ordered MgSe$_{0.5}$S$_{0.5}$ (P$\bar{4}$m2), (1,1) superlattice by GGA-PBEsol → average volume per atom 24.3 Å3/atom
Ga$_{2}$GeTe (I$\bar{4}$2d), biaxial ε$_{∥}$ = +2%, (001) plane by r²SCAN → unit-cell parameter a 6.081 Å, c-axis lattice parameter 11.73 Å, ρ$_{calc}$ 5.200 g/cm^3, mean distance to the closest neighbouring atom 2.533 Å, minimum first-shell coordination distance d$_{min}$ of Ga 2.454 Å, first-shell Ga bond distance (max.) 2.770 Å